Calculated properties

Compound	Space group	System	Theory	Remark	Effective mass of electrons [m_e]
C13H9BrN2O2Se	P21/c	-	r2SCAN+D3(BJ)	-	5.58
Sn2HfS5Se	Cm	at 1.5 GPa	LDA	-	0.95
CdSiP2	I-42d	-1.6% uniaxial strain along [110]	vdW-DF-cx	-	0.34
C12H12N2Te2	P-1	-	HSE06+D3	-	1.24
ordered Mg0.5Zn0.5S0.25Te0.75	R3m	-	r²SCAN	-	0.18
Lu2SSe2	Immm	-1% uniaxial strain along [001]	r²SCAN	-	0.38
In2Se3S2	Cm	-	GGA-PBEsol	-	0.22
ScBiO3 (scandium bismuth oxide)	Cc	+1.5% uniaxial strain along [001]	r²SCAN	-	0.53
TaSr2NO3	Immm	at 2 GPa	BEEF-vdW	doubtful	0.27
BaSiP2O8	C2/m	-	mTASK	-	0.56
C8H18N2Te4	C2/m	+1.5% biaxial strain in the (100) plane, other dimensions held	r2SCAN+D3(BJ)	-	1.32
ordered BaLaCuSe1.5S1.5	Pm	+3% biaxial strain in the (001) plane	GGA-PBEsol	-	0.65
SrLaInO4	I4mm	-	GGA-PBEsol	-	0.73
KTlC2O6	R-3	-	mBJ	doubtful	1.25
Cd2PbS3 (cadmium lead sulfide)	P-3m1	on the lattice of Mg2PbS3	SCAN	-	0.23
Cs2Rh2NiS4 (cesium rhodium nickel sulfide)	Cmme	-	GGA-PBEsol	doubtful: the gap is so narrow that the bands may be inverted	3.84